Relaxed structures from a DFT study of these cases:
- solid Pd(C11H21N2)(allyl) (C11H21N2 has SMILES CC(=CC(C)=NC(C)C)[N-]C(C)C); molecular crystal
- gaseous Pd(C11H21N2)(allyl) (C11H21N2 has SMILES CC(=CC(C)=NC(C)C)[N-]C(C)C)

They can include metastable forms, forms that only their symmetry keeps from distorting, and reference structures, such as a clean host or a free molecule. Many lattices were held, and may come from another functional.

The crystal (PdC14H26N2), relaxed in rev-vdW-DF2 with the lattice free:
{"group": "P2_1/c", "cell": {"a": 9.055, "b": 17.111, "c": 11.836, "beta": 127.69}, "sites": [["C", "4e", 0.0171, 0.2068, 0.9747], ["C", "4e", 0.1392, 0.5427, 0.3852], ["C", "4e", 0.1497, 0.6228, 0.9752], ["C", "4e", 0.1864, 0.055, 0.3159], ["C", "4e", 0.1984, 0.2473, 0.5752], ["C", "4e", 0.2125, 0.04, 0.8969], ["C", "4e", 0.2343, 0.009, 0.2324], ["C", "4e", 0.2474, 0.2349, 0.723], ["C", "4e", 0.2951, 0.6039, 0.4603], ["C", "4e", 0.2994, 0.5364, 0.1793], ["C", "4e", 0.3022, 0.6065, 0.1179], ["C", "4e", 0.3405, 0.1492, 0.5229], ["C", "4e", 0.3413, 0.0873, 0.4446], ["C", "4e", 0.4739, 0.691, 0.8765], ["H", "4e", 0.0129, 0.6993, 0.6301], ["H", "4e", 0.0292, 0.1488, 0.02], ["H", "4e", 0.0769, 0.5745, 0.8994], ["H", "4e", 0.0789, 0.5427, 0.4427], ["H", "4e", 0.1002, 0.0835, 0.8521], ["H", "4e", 0.1025, 0.7373, 0.5433], ["H", "4e", 0.1424, 0.6795, 0.9295], ["H", "4e", 0.1469, 0.1954, 0.7167], ["H", "4e", 0.1511, 0.5447, 0.6846], ["H", "4e", 0.2107, 0.0447, 0.1449], ["H", "4e", 0.2354, 0.0163, 0.6133], ["H", "4e", 0.2361, 0.6623, 0.4487], ["H", "4e", 0.2474, 0.209, 0.2689], ["H", "4e", 0.2714, 0.0454, 0.8392], ["H", "4e", 0.3096, 0.2162, 0.0895], ["H", "4e", 0.3221, 0.0556, 0.0097], ["H", "4e", 0.3617, 0.6558, 0.8614], ["H", "4e", 0.371, 0.6062, 0.4151], ["H", "4e", 0.3827, 0.5069, 0.8029], ["H", "4e", 0.3868, 0.2083, 0.7973], ["H", "4e", 0.3955, 0.5902, 0.5752], ["H", "4e", 0.4044, 0.6523, 0.1854], ["H", "4e", 0.4092, 0.5263, 0.2929], ["H", "4e", 0.4385, 0.7024, 0.7709], ["H", "4e", 0.4743, 0.7478, 0.9211], ["H", "4e", 0.4773, 0.0714, 0.4739], ["N", "4e", 0.0093, 0.0655, 0.2642], ["N", "4e", 0.1896, 0.1731, 0.5078], ["Pd", "4e", 0.0561, 0.6069, 0.1055]]}

A free molecule (14 C, 26 H, 2 N and 1 Pd atoms), relaxed in rev-vdW-DF2:
43
pbc="F F F"
H -3.406 0.114 -0.681
H -2.066 -2.346 -2.728
H -3.406 -1.243 -2.329
H -2.124 -0.718 -3.433
H -2.821 2.423 1.84
H -3.884 1.779 0.565
H -2.722 3.061 0.186
H 1.743 0.166 -2.605
H 2.484 -1.086 -1.585
H 2.361 -1.337 -3.349
H -0.424 -3.556 -2.09
H 1.124 -3.375 -1.249
H 1.094 -3.528 -3.024
H -1.318 2.098 3.325
H 0.02 3.266 3.482
H 0.35 1.515 3.435
H 1.319 2.848 -0.037
H 1.995 2 1.371
H 1.56 3.727 1.501
H -0.074 -1.366 -3.233
H -0.799 3.217 1.156
H 2.54 -2.631 0.041
H 1.288 -2.914 1.371
H 2.053 0.452 2.993
H 0.994 -1.055 3.151
H 3.393 -0.614 1.201
C -2.336 0.09 -0.48
C -1.569 -0.727 -1.333
C -1.855 1.08 0.398
N -0.265 -0.946 -1.187
N -0.597 1.155 0.826
C -2.327 -1.3 -2.519
C -2.872 2.144 0.779
C 1.849 -0.92 -2.467
C 0.573 -3.096 -2.155
C -0.282 2.31 3.023
C 1.267 2.762 1.059
C 0.475 -1.572 -2.298
C -0.151 2.391 1.497
C 1.964 -2.215 0.868
C 1.688 -0.47 2.539
C 2.484 -1.106 1.565
Pd 0.683 -0.479 0.613
